PBE run on Zr2GaBi (space group Amm2), (0 1 0) slab, d_slab = 7.8 Å finished: work function = 3.87 eV
rev-vdW-DF2 run on Nb2Mo3 (space group I4/mmm), (1 1 0) slab, d_slab = 9.0 Å finished: density of states within about 0.2 eV of the Fermi level = 0.811 states/eV per atom
r²SCAN run on Hf2Zr3N5 (space group C2/m), neutral H interstitial, 30-atom cell finished: density of states within about 0.4 eV of the Fermi level = 0.296 states/eV per atom
PBE0@PBE run on AlGa5Se6, two-dimensional (2D) nanosheet finished: calculated band gap = 3.39 eV